DFT results

PBEsol run on Ni₄Pt [I4/m], uniaxial ε_[110] = -4.5%, ε_⊥ = 0 finished: density of states N(E) averaged over approximately E_F ± 0.2 eV = 1.419 states/eV per atom, spin polarisation near the Fermi level = -69.24 %, largest on-site spin moment = 0.657 μ_B, energy difference ΔE with respect to the unstrained lattice = 30.10 meV/atom, uniaxial stress σ (positive in tension) = -20.21 GPa
PBEsol run on half-Heusler IrNbGe finished: ΔH_f = -0.61 eV/atom
HSE06 run on HgS [R3m] finished: calculated energy band gap = 0.43 eV; vs experiment: HgS (phase not stated): band gap 2.0 eV (pigment vermilion)
r2SCAN run on Pt₃Ru [I4/mmm], in the unit cell of RuIr₃ finished: average nearest-neighbor distance ⟨d_NN⟩ = 2.706 Å, ⟨d_NN⟩ (Pt site, 12-fold coordination) = 2.706 Å
EAM (force field) run on W₂TaTi [F-43m] finished: longitudinal sound velocity v_l (polycrystalline) = 4.729 km/s, polycrystalline transverse sound velocity = 2.521 km/s, Debye characteristic temperature from elastic data = 327.3 K
HSE06 run on PtRbO₆I [P312] finished: calculated energy band gap = 3.85 eV
HISS run on Cd₃MgS₂Se₂ [R-3m] finished: calculated direct band gap = 1.599 eV
PET-OMAD-S (machine-learned potential) run on NbV2Zn3 [C2/m], on the lattice of NbV2Al3 (remark: without LO-TO splitting) finished: ω_max(Γ) = 243 cm^-1